formula  space group  functional  remark  energy of mixing from Bi4O7 and Sb4O7 in the P-1 structure [meV/atom]
BiSb7O14  P1  TPSS  doubtful: it includes the strain energy of another functional's geometry  -28.85